Simulation summary

- WTi₄C₅ [R-3m, no. 166], P incorporated on the C sublattice (site 2 of 3), P doping level: 20%: GGA-PBEsol average DOS within approximately ±0.4 eV of the Fermi level 0.364 states/eV per atom
- Bi₂AlRuO₆ [R-3, no. 148]: GGA-PBEsol (remark: doubtful) average DOS within approximately ±0.4 eV of the Fermi level 0.354 states/eV per atom, spin polarization near EF -63.72 %
- LuAu2In [Fm-3m], Pb substituting for In, 1 in 8: GGA-PBE average DOS within approximately ±0.4 eV of the Fermi level 0.369 states/eV per atom
- RuCuAl₁₂ [Amm2, no. 38], Zn incorporated on the Al sublattice (next to 9 Al and 2 Ru), site fraction 1/48: GGA-PBEsol average DOS within approximately ±0.4 eV of the Fermi level 0.401 states/eV per atom
- NbWS4 [P-6m2], neutral S vacancy (next to 3 Nb), 24-atom cell: vdW-DF-C09 average DOS within approximately ±0.4 eV of the Fermi level 0.280 states/eV per atom
- Mn₂NF [R-3m, no. 166], O incorporated on the F sublattice, site fraction 1/7: GGA-PBE (remark: not the ground state) average DOS within approximately ±0.4 eV of the Fermi level 0.523 states/eV per atom, spin polarization near EF -3.82 %, total magnetization of the cell 42.38 Bohr magnetons, largest single-site spin moment (m_max) 3.602 Bohr magnetons
- CoNi₂S₄ [I4₁/amd, no. 141], Fe incorporated on the Co sublattice, site fraction 1/4: GGA-PBE (remark: doubtful) average DOS within approximately ±0.4 eV of the Fermi level 0.558 states/eV per atom
- L12 PtNi₃, Ag incorporated on the Pt sublattice, Ag doping level: 12.5%: GGA-PBE average DOS within approximately ±0.4 eV of the Fermi level 1.497 states/eV per atom, spin polarization near EF -56.27 %, total magnetization of the cell 18.54 Bohr magnetons, largest single-site spin moment (m_max) 0.708 Bohr magnetons
- δ-MoN [P6₃mc, no. 186], O incorporated on the N sublattice (site 2 of 2), site fraction 1/16: r²SCAN average DOS within approximately ±0.4 eV of the Fermi level 0.336 states/eV per atom
- rock-salt ZnS [Fm-3m]: GGA-PBE (remark: doubtful) average DOS within approximately ±0.4 eV of the Fermi level 0.089 states/eV per atom
- Si₄GeC₃ [P-43m, no. 215]: GGA-PBEsol (remark: doubtful) average DOS within approximately ±0.4 eV of the Fermi level 0.120 states/eV per atom
- YNi₂B₂C [I4/mmm, no. 139], Cu incorporated on the Ni sublattice, Cu doping level: 10%: GGA-PBE average DOS within approximately ±0.4 eV of the Fermi level 0.434 states/eV per atom
- Ga₃AlAsSb₃ [P3m1, no. 156], Se incorporated on the Sb sublattice (next to 3 Al and 1 Ga), Se doping level: 16.7%: LDA (VWN) average DOS within approximately ±0.4 eV of the Fermi level 0.155 states/eV per atom
- NbVN₂ [P-6, no. 174]: r²SCAN average DOS within approximately ±0.4 eV of the Fermi level 0.214 states/eV per atom
- W2Ta2S3Te3Se2 [P3m1]: optB88-vdW average DOS within approximately ±0.4 eV of the Fermi level 0.498 states/eV per atom
- TiPtSe3Te, sheet: WC (remark: doubtful) average DOS within approximately ±0.4 eV of the Fermi level 0.235 states/eV per atom
- SnSi₃ [R-3m, no. 166], In incorporated on the Sn sublattice, site fraction 1/8: LDA average DOS within approximately ±0.4 eV of the Fermi level 0.100 states/eV per atom
- TiHfCN [I-4m2], neutral C vacancy (next to 2 Hf and 4 Ti), 32-atom cell: GGA-PBEsol average DOS within approximately ±0.4 eV of the Fermi level 0.300 states/eV per atom
- rock-salt HfN: optB88-vdW average DOS within approximately ±0.4 eV of the Fermi level 0.300 states/eV per atom
- ZrVTeS₇ [P1, no. 1]: GGA-PBEsol average DOS within approximately ±0.4 eV of the Fermi level 0.325 states/eV per atom, energy of mixing ΔE_mix (reference states: ZrVTe₈ and ZrVS₈, both in space group P422) 12.32 meV atom⁻¹
- VWN₂ [P-6m2, no. 187], O incorporated on the N sublattice, O doping level: 25%: GGA-PBEsol average DOS within approximately ±0.4 eV of the Fermi level 0.413 states/eV per atom
- MoTaTe₄ [P-6m2, no. 187]: vdW-DF-C09 (remark: doubtful: the average over energy may be far from the value at the Fermi level itself, and can even change the other way) average DOS within approximately ±0.4 eV of the Fermi level 0.436 states/eV per atom
- TaWN2 [Pmm2], F substituting for N (next to 4 Ta and 2 W), 6.25% F: GGA-PBE average DOS within approximately ±0.4 eV of the Fermi level 0.396 states/eV per atom
- TaWTe₄ [P-6m2, no. 187], neutral Ta vacancy, 24-atom supercell: rev-vdW-DF2 (remark: doubtful) average DOS within approximately ±0.4 eV of the Fermi level 0.307 states/eV per atom
- SnSi₄C₃Ge₂ [P3m1, no. 156], neutral Si-on-Ge antisite (3-fold site), 30-atom supercell: GGA-PBE average DOS within approximately ±0.4 eV of the Fermi level 0.151 states/eV per atom
- HfTiN₂ [P4/mmm, no. 123], C incorporated on the N sublattice (next to 2 Hf and 4 Ti), C doping level: 25%: GGA-PBEsol average DOS within approximately ±0.4 eV of the Fermi level 0.347 states/eV per atom
- Ag₅CuSn₂ [Pm, no. 6], Au incorporated on the Ag sublattice (site 3 of 5), Au doping level: 10%: r²SCAN average DOS within approximately ±0.4 eV of the Fermi level 0.239 states/eV per atom
- Ta₂NbC₃ [P-3m1, no. 164], neutral C interstitial, 24-atom supercell: optB88-vdW average DOS within approximately ±0.4 eV of the Fermi level 0.322 states/eV per atom
- TaNb₂Co₃ [P4/mmm, no. 123]: GGA-PBEsol average DOS within approximately ±0.4 eV of the Fermi level 1.105 states/eV per atom, spin polarization near EF -5.03 %, largest single-site spin moment (m_max) 1.427 Bohr magnetons
- Sr₄Bi₃ [I-43d, no. 220]: WC (remark: doubtful: the average over energy may be far from the value at the Fermi level itself, and can even change the other way) average DOS within approximately ±0.4 eV of the Fermi level 0.546 states/eV per atom
- HfTiMo2Si4 [C2/m], neutral B interstitial, 32-atom cell: r²SCAN+D3(BJ)-ATM average DOS within approximately ±0.4 eV of the Fermi level 0.347 states/eV per atom
- alpha-WB(110) surface [I4₁/amd, no. 141], thickness t = 5.5 Å: GGA-PBEsol average DOS within approximately ±0.4 eV of the Fermi level 0.456 states/eV per atom